Calculations on C5H5 adsorbed on Ir(111) (1.61 nm² surface supercell) with RPBE//rev-vdW-DF2 (remark: not checked against measurements) yield a mean energy of formation per adsorbate from CH4(g) and H2(g) at 0.6 per nm² of 5.57 eV, a mean energy of formation per adsorbate from CH4(g) and H2(g) at 1.2 per nm² of 5.68 eV, a mean energy of formation per adsorbate from CH4(g) and H2(g) at 1.9 per nm² of 5.78 eV, a mean energy of formation per adsorbate from CH4(g) and H2(g) at 2.5 per nm² of 5.92 eV, a mean energy of formation per adsorbate from CH4(g) and H2(g) at 3.1 per nm² of 6.48 eV and a mean energy of formation per adsorbate from CH4(g) and H2(g) at 3.7 per nm² of 6.80 eV.
Calculations on CH3C/Al3Sc(111), Al/Sc-terminated surface (1.16 nm² surface supercell) with r²SCAN+rVV10//rev-vdW-DF2 (remark: not checked against measurements; the surface itself rearranges; lies above a mixture of thinner and denser layers in rev-vdW-DF2) yield a mean energy of formation per adsorbate from CH4(g) and H2(g) at 7.7 per nm² of 2.28 eV.
With r²SCAN+rVV10//rev-vdW-DF2, we obtain for an adlayer of atomic F on Si-terminated Mo3Si(110) (1.35 nm² cell) (remark: not checked against measurements; the surface itself rearranges; may be far too high, as forms that rebuild the surface were set aside) a mean energy of formation per adsorbate from F2(g) at 17.7 per nm² of -3.84 eV and a mean energy of formation per adsorbate from F2(g) at 19.2 per nm² of -3.76 eV.
Calculations on an adlayer of SiH on Sc/Si-terminated ScSi(010) (axes c < a < b) (1.16 nm² cell) with RPBE//rev-vdW-DF2 (remark: not checked against measurements; lies above a mixture of thinner and denser layers in rev-vdW-DF2) yield a mean energy of formation per adsorbate from SiH4(g) and H2(g) at 5.2 per nm² of -0.10 eV.
Calculations on a Me-amd adlayer on Ni(111) (1.32 nm² cell, Me-amd: N,N'-dimethylacetamidinate) with r²SCAN+rVV10//rev-vdW-DF2 (remark: not checked against measurements; its magnetic state may differ from rev-vdW-DF2's) yield a Ē_f per adsorbate (θ = 3.0 nm⁻², zero of energy: CH4(g), NH3(g), H2(g)) of 3.55 eV and a Ē_f per adsorbate (θ = 3.8 nm⁻², zero of energy: CH4(g), NH3(g), H2(g)) of 3.80 eV.
With rev-vdW-DF2, we obtain for adsorbed H atoms on the Si-terminated PtSi(011) facet (b < a < c setting) (1.58 nm² surface supercell) (remark: not checked against measurements) a mean energy of formation per adsorbate from H2(g) at 0.6 per nm² of -0.64 eV, a mean energy of formation per adsorbate from H2(g) at 2.5 per nm² of -0.65 eV, a mean energy of formation per adsorbate from H2(g) at 5.1 per nm² of -0.64 eV, a mean energy of formation per adsorbate from H2(g) at 7.6 per nm² of -0.41 eV, a mean energy of formation per adsorbate from H2(g) at 10.1 per nm² of -0.30 eV and a mean energy of formation per adsorbate from H2(g) at 12.7 per nm² of -0.16 eV.
With optB88-vdW//rev-vdW-DF2, we obtain for homoatomic Pt adatoms on the platinum (111) surface (1.29 nm² surface supercell) (remark: not checked against measurements; at best metastable in rev-vdW-DF2; lies above a mixture of thinner and denser layers in rev-vdW-DF2) an E_form per adsorbate (mean, 15.5 nm⁻², μ_Pt = bulk Pt) of 0.08 eV.
With optB88-vdW//rev-vdW-DF2, we obtain for C adlayer on the Al-terminated NiAl(100) surface (1.0 nm² surface supercell) (remark: not checked against measurements; the surface itself rearranges) a mean energy of formation per adsorbate from CH4(g) and H2(g) at 9.0 per nm² of 1.59 eV.
Calculations on a layer of adsorbed CHC on silicon-terminated CoSi2 (111) (1.12 nm² surface supercell) with RPBE//rev-vdW-DF2 (remark: not checked against measurements; the surface itself rearranges; at best metastable in rev-vdW-DF2; may be far too high, as forms that rebuild the surface were set aside) yield a mean energy of formation per adsorbate from CH4(g) and H2(g) at 13.5 per nm² of 4.59 eV.
Calculations on adsorbed Al(CH3) on the (0001) surface of cobalt (0.85 nm² surface supercell) with RPBE//rev-vdW-DF2 (remark: not checked against measurements) yield an integral formation energy per adsorbate at 9.4 nm⁻², Al(s)/CH4(g)/H2(g) references of 0.22 eV and an integral formation energy per adsorbate at 10.6 nm⁻², Al(s)/CH4(g)/H2(g) references of 0.40 eV.
With r²SCAN+rVV10//rev-vdW-DF2, we obtain for adsorbed (CH3)3CN on the (110) surface of molybdenum (1.75 nm² surface supercell) (remark: not checked against measurements) a Ē_f per adsorbate (θ = 0.6 nm⁻², zero of energy: CH4(g), NH3(g), H2(g)) of 0.89 eV, a Ē_f per adsorbate (θ = 1.1 nm⁻², zero of energy: CH4(g), NH3(g), H2(g)) of 0.85 eV, a Ē_f per adsorbate (θ = 1.7 nm⁻², zero of energy: CH4(g), NH3(g), H2(g)) of 0.84 eV, a Ē_f per adsorbate (θ = 2.3 nm⁻², zero of energy: CH4(g), NH3(g), H2(g)) of 0.83 eV, a Ē_f per adsorbate (θ = 2.9 nm⁻², zero of energy: CH4(g), NH3(g), H2(g)) of 0.97 eV and a Ē_f per adsorbate (θ = 3.4 nm⁻², zero of energy: CH4(g), NH3(g), H2(g)) of 1.16 eV.
Calculations on N adlayer on the Si-terminated NbSi2(10-12) surface (1.53 nm² surface supercell) with rev-vdW-DF2 (remark: not checked against measurements; the surface itself rearranges; lies above a mixture of thinner and denser layers in rev-vdW-DF2) yield a mean energy of formation per adsorbate from N2(g) at 7.8 per nm² of -0.91 eV and a mean energy of formation per adsorbate from N2(g) at 9.8 per nm² of -0.86 eV.